First-principles data

[r2SCAN] Sn₃PtLa₂ in Cm, no. 8: number of 5d electrons per lanthanum atom in filled states = 2.2, barycentre of the filled part of the La 5d band referenced to the Fermi energy = -2.17 eV, number of 4f electrons per lanthanum atom in filled states = 0.2, barycentre of the filled part of the La 4f band referenced to the Fermi energy = -1.59 eV, number of 5d electrons per platinum atom in filled states = 9.0, barycentre of the filled part of the Pt 5d band referenced to the Fermi energy = -3.43 eV
[r2SCAN+rVV10] (NH₄)₂C₆O₈N₆ in C2/m, no. 12: number of 2p electrons per carbon atom in filled states = 2.4, occupied C 2p band center relative to the valence band maximum = -5.67 eV, number of 1s electrons per hydrogen atom in filled states = 0.5, occupied H 1s band center relative to the valence band maximum = -7.95 eV, number of 2p electrons per oxygen atom in filled states = 4.4, occupied O 2p band center relative to the valence band maximum = -4.06 eV
[r2SCAN] ordered BaGe₀.₅Si₀.₅ in Amm2, no. 38: number of 3p electrons per silicon atom in filled states = 3.6, barycentre of the filled part of the Si 3p band referenced to the Fermi energy = -2.12 eV
[r2SCAN] Zn₃Pd₄ in R-3, no. 148: number of 4d electrons per palladium atom in filled states = 9.6, barycentre of the filled part of the Pd 4d band referenced to the Fermi energy = -3.16 eV, number of 3d electrons per zinc atom in filled states = 10, barycentre of the filled part of the Zn 3d band referenced to the Fermi energy = -7.44 eV
[r2SCAN+U] SnPuKF₆ in P3, no. 143: number of 5s electrons per tin atom in filled states = 1.7, occupied Sn 5s band center relative to the valence band maximum = -4.78 eV, number of 5p electrons per tin atom in filled states = 0.8, occupied Sn 5p band center relative to the valence band maximum = -5.75 eV, number of 2p electrons per fluorine atom in filled states = 5.6, occupied F 2p band center relative to the valence band maximum = -5.45 eV
[r2SCAN] SnRu₅Zr₄ in P4/mmm, no. 123: number of 5p electrons per tin atom in filled states = 2.6, barycentre of the filled part of the Sn 5p band referenced to the Fermi energy = -4.49 eV
[r2SCAN] Al₂NbHf₃C₂ in P3m1, no. 156: number of 5d electrons per hafnium atom in filled states = 2.9, barycentre of the filled part of the Hf 5d band referenced to the Fermi energy = -2.71 eV, number of 4d electrons per niobium atom in filled states = 4.1, barycentre of the filled part of the Nb 4d band referenced to the Fermi energy = -2.73 eV, number of 3p electrons per aluminum atom in filled states = 2.2, barycentre of the filled part of the Al 3p band referenced to the Fermi energy = -2.41 eV
[r2SCAN+U] MnAcBaO₄ in I4mm, no. 107: number of 5p electrons per barium atom in filled states = 5.8, barycentre of the filled part of the Ba 5p band referenced to the Fermi energy = -12.00 eV, number of 3d electrons per manganese atom in filled states = 4.9, barycentre of the filled part of the Mn 3d band referenced to the Fermi energy = -4.26 eV, number of 6d electrons per actinium atom in filled states = 1.1, barycentre of the filled part of the Ac 6d band referenced to the Fermi energy = -3.78 eV
[r2SCAN+U] NiTlO₃ in Pnma, no. 62: number of 2p electrons per oxygen atom in filled states = 4.9, barycentre of the filled part of the O 2p band referenced to the Fermi energy = -3.03 eV
[r2SCAN] Fe₅NbHf₂B₂ in P4/mbm, no. 127: number of 5d electrons per hafnium atom in filled states = 3.1, barycentre of the filled part of the Hf 5d band referenced to the Fermi energy = -2.71 eV, number of 4d electrons per niobium atom in filled states = 4.2, barycentre of the filled part of the Nb 4d band referenced to the Fermi energy = -2.79 eV, number of 3d electrons per iron atom in filled states = 6.9, barycentre of the filled part of the Fe 3d band referenced to the Fermi energy = -1.92 eV
[r2SCAN+U] MoHfSr₂O₆ in P2₁/c, no. 14: number of 5d electrons per hafnium atom in filled states = 1.8, occupied Hf 5d band center relative to the valence band maximum = -4.44 eV, number of 4d electrons per molybdenum atom in filled states = 3.7, occupied Mo 4d band center relative to the valence band maximum = -3.86 eV, number of 2p electrons per oxygen atom in filled states = 5.1, occupied O 2p band center relative to the valence band maximum = -3.52 eV
[r2SCAN+rVV10] C₁₈H₂₂N₄O₈ in P-1, no. 2: number of 2p electrons per nitrogen atom in filled states = 3.2, occupied N 2p band center relative to the valence band maximum = -6.35 eV
[r2SCAN] ordered Ti₃In₀.₅Ga₀.₅ in Pm-3, no. 200: number of 3d electrons per titanium atom in filled states = 2.9, barycentre of the filled part of the Ti 3d band referenced to the Fermi energy = -1.28 eV, number of 5s electrons per indium atom in filled states = 1.2, barycentre of the filled part of the In 5s band referenced to the Fermi energy = -6.57 eV, number of 5p electrons per indium atom in filled states = 2.8, barycentre of the filled part of the In 5p band referenced to the Fermi energy = -2.55 eV
[r2SCAN] InMoV₂ in P4/mmm, no. 123: number of 3d electrons per vanadium atom in filled states = 3.9, barycentre of the filled part of the V 3d band referenced to the Fermi energy = -1.77 eV, number of 4d electrons per molybdenum atom in filled states = 5.4, barycentre of the filled part of the Mo 4d band referenced to the Fermi energy = -2.47 eV, number of 5s electrons per indium atom in filled states = 1.1, barycentre of the filled part of the In 5s band referenced to the Fermi energy = -6.48 eV
[r2SCAN+rVV10] SnHf₂Na₂Te₆ in C2/m, no. 12: number of 5p electrons per tellurium atom in filled states = 4.6, occupied Te 5p band center relative to the valence band maximum = -2.49 eV
[r2SCAN+rVV10] Ga2SnBi in P21/m: number of 4s electrons per gallium atom in filled states = 1.2, barycentre of the filled part of the Ga 4s band referenced to the Fermi energy = -5.77 eV, number of 4p electrons per gallium atom in filled states = 1.9, barycentre of the filled part of the Ga 4p band referenced to the Fermi energy = -4.19 eV, number of 5s electrons per tin atom in filled states = 1.5, barycentre of the filled part of the Sn 5s band referenced to the Fermi energy = -6.67 eV